According to a calculation of the electrons' pair interaction (RPA screening on LDA's bands, with Morel-Anderson retardation), Co2Ge3Sc3 (space group Cmcm) has a Coulomb pseudopotential μ* for a phonon energy of 25 meV of 0.12. At the a calculation of the electrons' pair interaction (RPA screening on LDA's bands, with Morel-Anderson retardation) level, CNTi2 (space group R-3m) shows a Coulomb pseudopotential μ* for a phonon energy of 25 meV of 0.09. At the a calculation of the electrons' pair interaction (RPA screening on LDA's bands, with Morel-Anderson retardation) level, HfN5Zr4 (space group I4/m) shows a Coulomb pseudopotential μ* for a phonon energy of 25 meV of 0.09. According to a calculation of the electrons' pair interaction (RPA screening on LDA's bands, with Morel-Anderson retardation), B2 RuGa (space group Pm-3m) has a Coulomb pseudopotential μ* for a phonon energy of 25 meV of 0.16.